Simulation summary

DFT (r2SCAN) gives CaY2Ru [P4/mmm] an elastic constant (C11) of 128 GPa, an elastic constant (C12) of 10.0 GPa, an elastic constant (C13) of 23.2 GPa, an elastic constant (C33) of 68.5 GPa, an elastic constant (C44) of 17.1 GPa and an elastic constant (C66) of 11.9 GPa.

DFT (r2SCAN) gives La3Cu2Ge4 [C2/m] an elastic constant (C46) of -3.1 GPa.

DFT (r2SCAN) predicts that Ag3CaLa [Cmcm] has an elastic constant (C44) of 15.7 GPa, an elastic constant (C55) of 19.8 GPa and an elastic constant (C66) of 13.3 GPa.

r²SCAN+rVV10 predicts that La6AlSe5 [C2/m] has an elastic constant (C46) of 24.4 GPa.

r²SCAN+U predicts that FeMg2MoO6 [P1] has an elastic constant (C24) of -9.6 GPa, an elastic constant (C25) of 2.1 GPa, an elastic constant (C26) of -5.5 GPa, an elastic constant (C34) of -2.9 GPa, an elastic constant (C35) of 10.1 GPa and an elastic constant (C36) of -2.7 GPa.

DFT (r2SCAN) predicts that Al7Au3Gd [R-3c] has an elastic constant (C11) of 185 GPa, an elastic constant (C12) of 74.9 GPa, an elastic constant (C13) of 62.9 GPa, an elastic constant (C33) of 246 GPa, an elastic constant (C44) of 83.2 GPa and an elastic constant (C14) of -2.2 GPa.

r²SCAN+rVV10 gives PdSrTe [P-6m2] an elastic constant (C11) of 125 GPa, an elastic constant (C12) of 75.5 GPa, an elastic constant (C13) of 26.8 GPa, an elastic constant (C33) of 83.1 GPa and an elastic constant (C44) of 24.1 GPa.

DFT (r2SCAN) predicts that Ag2CuO4Rh [P2/m] has an elastic constant (C44) of 13.0 GPa, an elastic constant (C55) of 13.6 GPa, an elastic constant (C66) of 63.5 GPa, an elastic constant (C15) of 0.6 GPa, an elastic constant (C25) of -1.7 GPa and an elastic constant (C35) of -2.7 GPa.

DFT (r2SCAN) predicts that Fe2Mn13 [P-1] has an elastic constant (C44) of 92.7 GPa, an elastic constant (C55) of 39.8 GPa, an elastic constant (C66) of 86.0 GPa, an elastic constant (C14) of 4.2 GPa, an elastic constant (C15) of 4.7 GPa and an elastic constant (C16) of -13.3 GPa.

DFT (r2SCAN) gives PdTi3Zn4 [P4/mmm] an elastic constant (C11) of 148 GPa, an elastic constant (C12) of 114 GPa, an elastic constant (C13) of 117 GPa, an elastic constant (C33) of 134 GPa, an elastic constant (C44) of 100 GPa and an elastic constant (C66) of 102 GPa.

r²SCAN+U predicts that NiV(PO4)2 [P21/m] has an elastic constant (C44) of 58.2 GPa, an elastic constant (C55) of 56.7 GPa, an elastic constant (C66) of 49.8 GPa, an elastic constant (C15) of 5.3 GPa, an elastic constant (C25) of -3.3 GPa and an elastic constant (C35) of 18.1 GPa.

r²SCAN+rVV10 gives C6H6AgLiN4 [P21/c] an elastic constant (C11) of 22.5 GPa, an elastic constant (C12) of 15.2 GPa, an elastic constant (C13) of 7.5 GPa, an elastic constant (C22) of 26.7 GPa, an elastic constant (C23) of 5.7 GPa and an elastic constant (C33) of 12.1 GPa.

DFT (r2SCAN) predicts that orthorhombic barium plumbate has an elastic constant (C44) of 51.3 GPa, an elastic constant (C55) of 24.1 GPa and an elastic constant (C66) of 22.7 GPa.

DFT (r2SCAN) gives CaLaNi4Si2 [P-6m2] an elastic constant (C11) of 217 GPa, an elastic constant (C12) of 77.2 GPa, an elastic constant (C13) of 47.7 GPa, an elastic constant (C33) of 139 GPa and an elastic constant (C44) of 21.4 GPa.

r²SCAN+U predicts that Bi2F12Mn [P1] has an elastic constant (C44) of 15.0 GPa, an elastic constant (C55) of 53.5 GPa, an elastic constant (C66) of 14.6 GPa, an elastic constant (C14) of 2.7 GPa, an elastic constant (C15) of -6.0 GPa and an elastic constant (C16) of -4.0 GPa.

DFT (r2SCAN) gives Cu4Ni7Zn [P-1] an elastic constant (C45) of 1.2 GPa, an elastic constant (C46) of -34.9 GPa and an elastic constant (C56) of -0.1 GPa.